Simulation summary

Task: estimate the r2SCAN+D3(BJ) result for BaSr₃Ca₂O₆ (space group C2/m).
Answer: average high-frequency dielectric constant 3.616 and mean long-wavelength refractive index 1.901

Task: estimate the r²SCAN result for SrAgSeCl (space group P4/nmm) (same cell size and shape as SrAgTeCl) (remark: doubtful).
Answer: average high-frequency dielectric constant 5.386 and mean long-wavelength refractive index 2.321

Task: estimate the r²SCAN result for Ac₂NOCl (space group I-4m2).
Answer: average high-frequency dielectric constant 4.626 and mean long-wavelength refractive index 2.151

Task: estimate the r²SCAN result for K₂Zn₂STe₂ (space group C2/m).
Answer: average high-frequency dielectric constant 5.247 and mean long-wavelength refractive index 2.291

Task: estimate the EV93 result for K₂HfF₄BrCl (space group Cm).
Answer: average high-frequency dielectric constant 2.353 and mean long-wavelength refractive index 1.534

Q: What does r2SCAN+D3(BJ)-ATM give for Mg₂TiO₄ (space group P-3m1)?
A: The average high-frequency dielectric constant is 3.286, the mean long-wavelength refractive index is 1.813 and the birefringence n∥ − n⊥ relative to the optic axis is 0.064.
Experimentally, Mg2TiO4 (cubic, Fd-3m) has a refractive index of 1.959 (at 589 nm).

Task: estimate the LDA result for BaSrScSbO₆ (space group F-43m).
Answer: average high-frequency dielectric constant 4.374, mean long-wavelength refractive index 2.091 and birefringence n∥ − n⊥ relative to the optic axis 0.000

Q: What does r²SCAN give for Cs₂Rb₂AuI₃ (space group Cmmm)?
A: The average high-frequency dielectric constant is 2.827 and the mean long-wavelength refractive index is 1.681.

Task: estimate the GGA-PBEsol result for MgCu₂SiTe₄ (space group I-42m) (remark: doubtful).
Answer: average high-frequency dielectric constant 11.24 and mean long-wavelength refractive index 3.353

Q: What does N12 give for K₂TaNbO₆ (space group Imm2) (under biaxial strain of -2% in the (010) plane) (remark: doubtful: the cell's symmetry or starting geometry may have kept it from a lower structure)?
A: The average high-frequency dielectric constant is 5.768.

Task: estimate the r2SCAN+D3(BJ)-ATM result for Rb₃KPo₂ (space group P-4m2).
Answer: average high-frequency dielectric constant 3.528 and mean long-wavelength refractive index 1.878

Task: estimate the GGA-PBEsol result for CsBe4P3 (space group P4/mmm) (remark: doubtful).
Answer: average high-frequency dielectric constant 8.694 and mean long-wavelength refractive index 2.949

Task: estimate the SG4 result for ScSeF (space group C2/m).
Answer: average high-frequency dielectric constant 6.531 and mean long-wavelength refractive index 2.556

Task: estimate the GGA-PBEsol result for Mg₂CdHgSe₄ (space group I-4) (remark: doubtful).
Answer: average high-frequency dielectric constant 6.709 and mean long-wavelength refractive index 2.590

Q: What does r2SCAN+D4 give for NaCuC₂ (space group P4/mmm) (uniaxial [100] strain of -0.5%) (remark: doubtful)?
A: The average high-frequency dielectric constant is 4.630 and the mean long-wavelength refractive index is 2.152.

Q: What does GGA-PBEsol give for NaIrSe₂ (space group P-3m1) (remark: doubtful)?
A: The average high-frequency dielectric constant is 12.56, the mean phonon thermal conductivity κph at a temperature of 300 K is 9.126 W/m-K, the in-plane (⊥ c) lattice thermal conductivity at room temperature is 12.96 W/m-K, the lattice thermal conductivity κL along c at room temperature is 1.466 W/m-K, the isotropic average of the lattice thermal conductivity tensor at room temperature in the absence of isotopic disorder is 9.264 W/m-K and the mean long-wavelength refractive index is 3.544.